Simulation summary

| compound | symmetry | method | softest optical mode frequency at q = 0 (negative if unstable) [cm^-1] |
|---|---|---|---|
| Ni2SnSb | P-6m2 | DFT-PBEsol | 140.2 |
| CdSrBaAs₂ | Cmc2₁, No. 36 | DFT-PBEsol | 61.38 |